Formula, System, Method, Remark, ¹⁷O quadrupolar coupling constant C_Q [MHz]
a-InGaZnO4 obtained at a quenching rate of 270 K ps⁻¹, "O atom (bonded to 1 In and 2 Ga; 3.95 Å from the defect) at an O vacancy (charge +2; the missing O was bonded to 2 In and 2 Zn; nearest metals Zn at 1.6 Å, Zn at 1.9 Å, In at 2.5 Å, In at 2.6 Å and Ga at 3.0 Å)", LAK on r2SCAN geometries, such values missed their lab check; a learned potential made the glass; includes a lasting rearrangement of the glass, 3.71